We ran DFT-r2SCAN on an O atom (bonded to 1 In, 1 Ga and 1 Zn; 1.77 Å from the defect) at interstitial H (charge +1; as a hydroxyl; nearest metals Ga at 2.3 Å, Zn at 2.4 Å, Ga at 2.8 Å, In at 3.1 Å and Zn at 3.2 Å) in non-crystalline In–Ga–Zn oxide with [In]:[Ga]:[Zn] = 4:2:3 (remark: such values missed their lab check; a learned potential made the glass; the sign means little, as η is near 1) and found that its ¹⁷O quadrupolar coupling constant C_Q is -3.73 MHz and its quadrupolar asymmetry is 0.97. We ran DFT-r2SCAN on the 14 O atoms (those within 4 Å of the defect) at interstitial H (charge -1; as H on metal; nearest metals Ga at 1.5 Å, Ga at 2.9 Å, Ga at 2.9 Å, Ga at 3.0 Å and Ga at 3.0 Å) in Ga2O3 with an amorphous structure (remark: not checked against measurements; a learned potential made the glass; usually not the lowest form at this charge; includes a lasting rearrangement of the glass; without the cell's charged background, about 0.2 eV higher per unit of positive charge) and found that its average initial-state O 1s BE shift vs. the same atoms in the defect-free cell is 0.13 eV. When a rutile cell of 8 TiO2 formula units with 2 Ti replaced with Al and 1 O atom removed (lowest arrangement found, (110) film strained 50% of the way to the lattice of RuO2, space group Cm, the ideal rutile cell's axes a ≤ b, single domain at 0 K and fixed strain) is calculated with DFT-PBEsol (remark: the same calculation in r2SCAN+rVV10 missed its lab check; the cell is polar, so this may be a frozen ferroelectric's response; undoped rutile TiO2 comes out much too soft), the lowest principal value of the static dielectric constant κ is 28.3, the principal static dielectric constant ε2 (ε1 ≤ ε2 ≤ ε3) is 31.4 and the largest principal static dielectric constant is 98.9. When dissociation of adsorbed Al(C2H5)3F into Al(C2H5)3* and F* on Al-terminated Al3Ta(110) is calculated with RPBE//rev-vdW-DF2 (remark: only an estimate, as no saddle converged), the ETS − EIS, with the adsorbed reactant as initial state is 0.86 eV.